When the B–F complex (B(C)–F(C)) in 4H-silicon carbide (4H polytype, charge +1, spin 1/2, on the quasi-cubic site of C and the quasi-cubic site of C, about C1 symmetry, nucleus: Si with 4 C at 1.87 to 1.89 Å, 2.91 Å from the atom with the most spin) is calculated with PBEsol on HSE06 geometries (remark: this charge is never the stable one; the isotropic part lacks core polarization), the isotropic hyperfine constant a(²⁹Si) is -30.6 MHz and the anisotropic ²⁹Si hyperfine constant b (A∥ = a + 2b) is -1.59 MHz.
When Ru at an interstitial site in c-silicon (charge 0, spin 1, about Td symmetry, nucleus: Si with 4 Si at 2.35 to 2.36 Å, 4.52 Å from the atom with the most spin, mean of 12 alike) is calculated with r2SCAN on HSE06 geometries (remark: the isotropic part lacks core polarization), the isotropic hyperfine constant a(²⁹Si) is -10.6 MHz and the anisotropic ²⁹Si hyperfine constant b (A∥ = a + 2b) is -0.93 MHz.
We ran hybrid DFT (HSE06) on Ga on Si's site in beta-Si3N4 [P63/m] (charge 0, spin 1/2, about Cs symmetry, nucleus: Si with 4 N at 1.68 to 1.76 Å, 3.48 Å from the atom with the most spin, mean of 2 alike) (remark: the isotropic part lacks core polarization) and found that its isotropic hyperfine constant a(²⁹Si) is 4.66 MHz and its anisotropic ²⁹Si hyperfine constant b (A∥ = a + 2b) is -0.37 MHz.
We ran r2SCAN on HSE06 geometries on the Sn–F complex (Sn(Si)–F(i)) in α-quartz silicon dioxide (charge 0, spin 1/2, about C1 symmetry, nucleus: Si with 4 O at 1.60 to 1.62 Å, 3.81 Å from the atom with the most spin) (remark: HSE06, which gave the structure, may spread the hole too far; the isotropic part lacks core polarization) and found that its isotropic hyperfine constant a(²⁹Si) is 0.52 MHz and its anisotropic ²⁹Si hyperfine constant b (A∥ = a + 2b) is -0.39 MHz.